KTlS [P21/m] / GGA-PBEsol / hole mass (harmonic mean over directions) 0.875 m_e / shear modulus (Hill average) 9.67 GPa / Young's modulus (Hill average) 24.78 GPa / Poisson's ratio (Hill average) 0.282 / longitudinal speed of sound in a polycrystal 2.526 km/s
monoclinic Co5IrPd6 [Cm], close pair / r2SCAN meta-GGA / shortest distance between the two Ir atoms 2.563 Å
tetragonal SrAu4ZnIn [I-4m2], neutral Au(In) defect, 28-atom cell / EV93 / density of states within about 0.4 eV of the Fermi level 0.330 states/eV per atom
tetragonal Mg3BN3 (magnesium boron nitride) [P4/mmm] / BLYP (remark: doubtful) / mean electronic relative permittivity 4.889 / long-wavelength refractive index (mean over directions) 2.211
orthorhombic HfPtZn (100) surface [Cmcm], 4.3 Å film / SG4 (remark: doubtful: it includes the strain energy of another functional's geometry) / surface energy 2.05 J/m²
tetragonal AuSnBi2 [P4/nmm] / r2SCAN+rVV10 / density of states within about 0.4 eV of the Fermi level 0.506 states/eV per atom
monoclinic AgGeSiP3 [Cm] / WC / density of states within about 0.4 eV of the Fermi level 0.141 states/eV per atom
rhombohedral Cu4Al3 [R3] / GGA-PBEsol / bulk modulus 131 GPa
monoclinic Fe3Si4 (010) surface [C2/m], 7.2 Å film / r2SCAN+rVV10 / net magnetic moment 0.89 μB per atom
monoclinic Rh2NiInB [P2/m], Se(B) defect, 1 in 6 / r2SCAN+SOC / density of states within about 0.4 eV of the Fermi level 0.470 states/eV per atom
rhombohedral PbCdSe2 [R3m], Sb(Se) defect (3-fold site), 1 in 14 / r2SCAN+rVV10 / lattice constant a 4.245 Å / lattice constant c 23.20 Å / mean distance from the doped site to its 3 nearest neighbours 2.807 Å / change in volume per atom 1.206 %
La5IrGa2 [Pbam], (010) surface, 6.0 Å film / HSE06 hybrid DFT / work function 2.58 eV